Simulation summary

Within r2SCAN+rVV10, Ga5BiP4 [P1] is found to have a D_calc of 5.37 g/cm^3, an energy relative to the most stable decomposition products of 37 meV per atom, a cohesive energy Ec of 3.56 eV atom⁻¹ and a density of states at the Fermi level of 0.09 per eV per atom.

SnMo3SiN5 [P-1] was studied in r2SCAN+rVV10, where its D_calc equals 6.46 g/cm^3, its energy relative to the most stable decomposition products equals 36 meV per atom, its cohesive energy Ec equals 5.76 eV atom⁻¹ and its density of states at the Fermi level equals 0.07 per eV per atom.

Mn2Ru2Al [I4/mmm] was studied in r²SCAN, where its bulk modulus B0 equals 160 GPa.

Mn4OsIr2Ga [I-4m2] was studied in r²SCAN, where its bulk modulus B0 equals 182 GPa.

Within r2SCAN+rVV10, MoCr2Mn2(112) surface [I4/mmm] is found to have a vacuum work function of 4.33 eV.

Within r2SCAN+rVV10, Mg4SnO5 [I4/mmm] is found to have a calculated minimum direct band gap of 1.88 eV.

Na3Os5Pb2 [P3m1] was studied in r²SCAN, where its formation energy equals -0.04 eV atom⁻¹.

Within r²SCAN, Nb2Ni3P4 [P-3m1] is found to have a formation energy of -0.76 eV atom⁻¹.

Within r²SCAN, TcO2(110) surface [P4_2/mnm] is found to have a vacuum work function of 5.49 eV.

Within r2SCAN+U fit to orders, KSbO3-type Bi3Mn3O11 (transition: Curie) is found to have a mean-field Curie temperature from energy mapping of 527 K, a paramagnetic Curie temperature θp by total-energy mapping of magnetic orders of 527 K, a magnon bandwidth W from a fit to the energies of magnetic configurations of 143 meV and a spin-wave stiffness constant from a fit to the energies of magnetic configurations of 421 meV Å².

Within r2SCAN+rVV10, ZrNbFe4(110) surface [F-43m] is found to have a specific surface energy of 2.87 J/m2.

Ag5Fe3F14 [R-3m] was studied in r²SCAN, where its D_calc equals 5.25 g/cm^3 and its cohesive energy Ec equals 3.81 eV atom⁻¹.

Within r²SCAN, Cs3NaLiAl3TiF18 [Cm] is found to have a calculated minimum direct band gap of 5.11 eV.

Within r²SCAN, MnFe2 [Cmcm] (remark: the magnetic order is undecided) is found to have a maximum magnetic moment on an individual atom of 3.61 Bohr magnetons, a magnetic polarization J of 2.78 T and a magnitude of the spin polarisation of the Fermi-level density of states of 52 %.

CuSiO3 [Pbam] was studied in r2SCAN+U, where its D_calc equals 4.04 g/cm^3.

Mg2Sc2Se5 [C2/m] was studied in r2SCAN+rVV10, where its D_calc equals 4.39 g/cm^3, its energy relative to the most stable decomposition products equals 47 meV per atom and its cohesive energy Ec equals 4.55 eV atom⁻¹.

Cs2V2Te2S [Cmmm] was studied in HSE, where its calculated minimum direct band gap equals 2.23 eV.

Within r2SCAN+rVV10, TeO2F2 [P2_1/c] is found to have a formation energy of -1.58 eV atom⁻¹.

Within r2SCAN+U, Li4Pb3Ni3Nb2O16 [P1] is found to have an elastic shear modulus of 49 GPa and a Young modulus of 126 GPa.

ZnAl2Si2 [Pmma] was studied in r²SCAN, where its D_calc equals 3.36 g/cm^3, its energy relative to the most stable decomposition products equals 34 meV per atom, its cohesive energy Ec equals 3.56 eV atom⁻¹ and its density of states at the Fermi level equals 0.21 per eV per atom.

Within r²SCAN, ScGaN2 [Pnma] is found to have a formation energy of -1.10 eV atom⁻¹.

CuBe2O3 [P42/mmc] was studied in r2SCAN+U, where its formation energy equals -2.28 eV atom⁻¹.

Within r2SCAN+U, Ni7O8 [Fm-3m] is found to have a cell volume per atom of 9.5 A^3/atom.

Within r2SCAN+rVV10, Bi2SiS5 [P-1] is found to have a D_calc of 4.76 g/cm^3, an energy relative to the most stable decomposition products of 39 meV per atom and a cohesive energy Ec of 3.69 eV atom⁻¹.

Within the RPA on the volume (on r2SCAN's orbitals), Th2NiP2 [P63/mmc] is found to have a V_RPA of 20.62 A^3/atom.

Within r2SCAN+U, Ba3LaMo3O12 [P-1] is found to have a cell volume per atom of 13.9 A^3/atom.

Within r2SCAN+U, CoO [P4_2/mmc] is found to have a maximal altermagnetic spin-splitting energy of 1.40 eV, an average altermagnetic (AM) splitting of opposite-spin bands of 0.305 eV and an altermagnetic (AM) stabilisation energy ΔE = min(E_non-AM) − min(EAM) of 20.3 meV per magnetic atom.

Within r²SCAN, BaSb2Te4(011) surface [P2_1/c] is found to have a specific surface energy of 0.27 J/m2.

Within r²SCAN, Ba2Sr2MnFeTaWO12(111) surface [Cc] is found to have a specific surface energy of 1.08 J/m2.

Within r²SCAN, half-Heusler TaIrGe is found to have a cell volume per atom of 17.9 A^3/atom.

Within r2SCAN+rVV10, Nd2Pd3Sb4 [P4/nmm] is found to have a formation energy of -0.91 eV atom⁻¹.

Within r2SCAN+rVV10, In27As24S4 [R3] is found to have a magnetic moment of 0.00 μB per atom.